Simulation summary

- RuSi2 (Fm-3m): PET-MAD-S 1.6 (machine-learned potential) (remark: doubtful: the cell is unstable against strain in DFT) C11 137.1 GPa, C12 142.2 GPa, C44 -32.80 GPa
- BeSc2P2S (P-6m2): DFT-PBE (remark: doubtful: the cell is unstable against strain in DFT) C11 89.77 GPa, C12 41.59 GPa, C13 45.85 GPa, C33 184.8 GPa, C44 -30.37 GPa
- CuZnSn2O6 (R3): SevenNet-0 (machine-learned potential) C11 224.5 GPa, C12 150.8 GPa, C13 99.60 GPa, C33 180.0 GPa, C44 -19.69 GPa
- Pt3Sn7 (Im-3m): PET-OMAD-S (machine-learned potential) C11 88.77 GPa, C12 91.88 GPa, C44 7.69 GPa
- Sr2GeTiO6 (P-3m1): SevenNet-l3i5 (machine-learned potential) C11 134.5 GPa, C12 41.18 GPa, C13 12.94 GPa, C33 290.5 GPa, C44 -7.54 GPa
- HgSb3 (Pm-3m): DFT (LDA) (remark: doubtful: the cell is unstable against strain in DFT) C11 57.95 GPa, C12 73.48 GPa, C44 6.57 GPa
- PbZnSeTe (P3m1): MACE-MPA-0 (machine-learned potential) C11 51.51 GPa, C12 20.65 GPa, C13 11.47 GPa, C33 30.36 GPa, C44 0.30 GPa
- hexagonal Na3Bi (P63/mmc): CHGNet 0.3.0 (machine-learned potential) C11 12.39 GPa, C12 15.68 GPa, C13 6.86 GPa, C33 21.90 GPa, C44 2.42 GPa
- PdAg2Sn (Fm-3m): PET-OMat-S (machine-learned potential) C11 79.24 GPa, C12 98.27 GPa, C44 49.21 GPa
- TiTaAl2 (P3m1): PET-MAD-S 1.6 (machine-learned potential) C11 112.4 GPa, C12 199.3 GPa, C13 63.13 GPa, C33 268.4 GPa, C44 21.24 GPa
- L10 NiFe: DFT-PBE C11 379.4 GPa, C12 71.60 GPa, C13 159.8 GPa, C33 254.5 GPa, C44 126.8 GPa, Poisson's ratio (Voigt–Reuss–Hill average) 0.309
- AgMo3 (R-3m): PET-OMat-S (machine-learned potential) C11 249.9 GPa, C12 185.7 GPa, C13 159.5 GPa, C33 277.1 GPa, C44 5.27 GPa, highest zone-center phonon frequency of the computed cell 202.7 cm^-1